Calculated properties

Crystal; Case; Method; Remark; Result
regular C-C bond with added N in interface model 4 of SiO₂ on the polar faces of 4H-SiC; 1.1 Å into the 4H-SiC from interface 1, the Si face, (0001), of 4H-SiC against SiO2; TASK; "one site in one model; the passivant doesn't stay bonded at the defect; the defect moves or rebonds away from this site; includes a wider rearrangement of the stack; the same calculation in HSE06 missed its lab check"; "position of the +1/0 charge transition level relative to the valence-band maximum of 4H-SiC 1.27 eV; position of the 0/-1 charge transition level relative to the valence-band maximum of 4H-SiC 2.27 eV"
interstitial C near the interface of Al2O3 on 4H-SiC(0001); 5.4 Å into the 4H-SiC from interface 2, the C face, (000-1), of 4H-SiC against Al2O3, bonded to 1 C + 2 Si at charge +2, bonded to 4 Si at charge -2; DFT-HSE06; "one site in one model; its depth differs with its charge; this method missed its lab check"; "position of the +2/+1 charge transition level relative to the valence-band maximum of 4H-SiC 0.84 eV; E_CBM − ε(+2/+1) in 4H-SiC 2.30 eV; (+2/+1) charge transition level above the VBM of amorphous Al₂O₃ 3.40 eV; energy from the +2/+1 transition level up to the amorphous Al₂O₃ CBM 2.04 eV; position of the 0/-1 charge transition level relative to the valence-band maximum of 4H-SiC 2.62 eV; E_CBM − ε(0/-1) in 4H-SiC 0.52 eV"